Calculated properties

potassium tetrabromozincate [P21] was studied in r2SCAN+rVV10 and r2SCAN, where its stiffness coefficient c46 equals -0.8 GPa.
Within r²SCAN, CuPt-ordered Ga0.5Al0.5As is found to have a stiffness coefficient c11 of 144 GPa, a stiffness coefficient c12 of 43.8 GPa, a stiffness coefficient c13 of 34.8 GPa, a stiffness coefficient c33 of 153 GPa, a stiffness coefficient c44 of 40.6 GPa and a stiffness coefficient c14 of -12.6 GPa.
the barium bismuth gallium oxide BaBi2Ga2O7 [C2] was studied in r²SCAN, where its stiffness coefficient c44 equals 20.1 GPa, its stiffness coefficient c55 equals 19.9 GPa, its stiffness coefficient c66 equals 27.7 GPa, its stiffness coefficient c15 equals 9.1 GPa, its stiffness coefficient c25 equals 1.2 GPa and its stiffness coefficient c35 equals 5.1 GPa.
Na2CoGeO4 [Pc] was studied in r2SCAN+U and HSE06, where its stiffness coefficient c44 equals 38.7 GPa, its stiffness coefficient c55 equals 39.3 GPa, its stiffness coefficient c66 equals 19.9 GPa, its stiffness coefficient c15 equals 1.3 GPa, its stiffness coefficient c25 equals 1.6 GPa and its stiffness coefficient c35 equals -1.0 GPa.
Within r2SCAN+U and HSE06, SrCoAsO6 [P312] is found to have a stiffness coefficient c11 of 250 GPa, a stiffness coefficient c12 of 105 GPa, a stiffness coefficient c13 of 62.0 GPa, a stiffness coefficient c33 of 143 GPa, a stiffness coefficient c44 of 44.7 GPa and a stiffness coefficient c15 of 22.6 GPa.
the magnesium zinc phosphide Mg2ZnP2 [P3m1] was studied in r²SCAN, where its stiffness coefficient c11 equals 142 GPa, its stiffness coefficient c12 equals 52.4 GPa, its stiffness coefficient c13 equals 37.9 GPa, its stiffness coefficient c33 equals 108 GPa, its stiffness coefficient c44 equals 27.7 GPa and its stiffness coefficient c14 equals -12.5 GPa.
Within r²SCAN, intermetallic MgHfIrAl [F-43m] is found to have a stiffness coefficient c11 of 205 GPa, a stiffness coefficient c12 of 134 GPa and a stiffness coefficient c44 of 115 GPa.
the scandium nickel arsenide ScNiAs [F-43m] was studied in r²SCAN, where its stiffness coefficient c11 equals 222 GPa, its stiffness coefficient c12 equals 79.9 GPa and its stiffness coefficient c44 equals 78.7 GPa.
Within r2SCAN+rVV10 and r2SCAN, the strontium tin selenide Sr4SnSe5 [I4] is found to have a stiffness coefficient c16 of -14.2 GPa.
Within r2SCAN+rVV10 and r2SCAN, ZrGeTe3Se [Cmc21] is found to have a stiffness coefficient c11 of 95.6 GPa, a stiffness coefficient c12 of 12.0 GPa, a stiffness coefficient c13 of 15.5 GPa, a stiffness coefficient c22 of 23.7 GPa, a stiffness coefficient c23 of 21.2 GPa and a stiffness coefficient c33 of 65.3 GPa.
Within r²SCAN, YBi(AsO4)2 [I-4m2] is found to have a stiffness coefficient c11 of 227 GPa, a stiffness coefficient c12 of 41.4 GPa, a stiffness coefficient c13 of 91.7 GPa, a stiffness coefficient c33 of 309 GPa, a stiffness coefficient c44 of 50.6 GPa and a stiffness coefficient c66 of 13.5 GPa.
Within r²SCAN, Ca4P6N12S [I-43m] is found to have a stiffness coefficient c11 of 214 GPa, a stiffness coefficient c12 of 116 GPa and a stiffness coefficient c44 of 65.3 GPa.
Within r²SCAN, Mg2ZnSeS2 [Cmc21] is found to have a stiffness coefficient c44 of 21.2 GPa, a stiffness coefficient c55 of 19.6 GPa and a stiffness coefficient c66 of 21.8 GPa.
Within r2SCAN and HSE06, the dysprosium iron gallium sulfide Dy3FeGaS7 [P63] is found to have a stiffness coefficient c11 of 113 GPa, a stiffness coefficient c12 of 43.1 GPa, a stiffness coefficient c13 of 46.7 GPa, a stiffness coefficient c33 of 111 GPa and a stiffness coefficient c44 of 38.3 GPa.
Within r2SCAN+rVV10 and r2SCAN, BaCaZnP2 [Cmc21] is found to have a stiffness coefficient c11 of 120 GPa, a stiffness coefficient c12 of 41.5 GPa, a stiffness coefficient c13 of 27.9 GPa, a stiffness coefficient c22 of 104 GPa, a stiffness coefficient c23 of 35.8 GPa and a stiffness coefficient c33 of 70.5 GPa.
the barium iron sulfide BaFe2S3 [Pm] was studied in r2SCAN and PBEsol+U, where its stiffness coefficient c44 equals 22.3 GPa, its stiffness coefficient c55 equals 14.8 GPa, its stiffness coefficient c66 equals 21.8 GPa, its stiffness coefficient c15 equals 5.0 GPa, its stiffness coefficient c25 equals 2.5 GPa and its stiffness coefficient c35 equals 4.7 GPa.
Within r2SCAN+U and HSE06, MnInTeO6 [Pc] is found to have a stiffness coefficient c11 of 214 GPa, a stiffness coefficient c12 of 136 GPa, a stiffness coefficient c13 of 150 GPa, a stiffness coefficient c22 of 210 GPa, a stiffness coefficient c23 of 146 GPa and a stiffness coefficient c33 of 358 GPa.
Within r2SCAN+rVV10 and r2SCAN, ordered CdTe0.8Se0.2 [P3m1] is found to have a stiffness coefficient c11 of 62.4 GPa, a stiffness coefficient c12 of 37.5 GPa, a stiffness coefficient c13 of 31.2 GPa, a stiffness coefficient c33 of 73.4 GPa, a stiffness coefficient c44 of 11.0 GPa and a stiffness coefficient c14 of -0.4 GPa.
Within r2SCAN+U and HSE06, ZrVSi2O7 [C2] is found to have a stiffness coefficient c11 of 285 GPa, a stiffness coefficient c12 of 94.6 GPa, a stiffness coefficient c13 of 117 GPa, a stiffness coefficient c22 of 218 GPa, a stiffness coefficient c23 of 138 GPa and a stiffness coefficient c33 of 241 GPa.
Within r²SCAN, the copper indium aluminum sulfide CuInAl4S8 [R3m] is found to have a stiffness coefficient c11 of 161 GPa, a stiffness coefficient c12 of 60.5 GPa, a stiffness coefficient c13 of 51.1 GPa, a stiffness coefficient c33 of 181 GPa, a stiffness coefficient c44 of 39.6 GPa and a stiffness coefficient c14 of 18.1 GPa.
SrBe3O4 [P-62c] was studied in r²SCAN, where its stiffness coefficient c11 equals 312 GPa, its stiffness coefficient c12 equals 101 GPa, its stiffness coefficient c13 equals 50.8 GPa, its stiffness coefficient c33 equals 308 GPa and its stiffness coefficient c44 equals 53.7 GPa.
Within r2SCAN and HSE06, the copper indium oxide Cu2In2O5 [Pna21] is found to have a stiffness coefficient c11 of 250 GPa, a stiffness coefficient c12 of 85.9 GPa, a stiffness coefficient c13 of 116 GPa, a stiffness coefficient c22 of 208 GPa, a stiffness coefficient c23 of 98.4 GPa and a stiffness coefficient c33 of 268 GPa.
Within r²SCAN, ZnGaAlSe4 [I-4] is found to have a stiffness coefficient c16 of 0.6 GPa.
ordered CdTe0.25Se0.75 [Pmm2] was studied in r2SCAN+rVV10 and r2SCAN, where its stiffness coefficient c44 equals 20.7 GPa, its stiffness coefficient c55 equals 20.6 GPa and its stiffness coefficient c66 equals 8.0 GPa.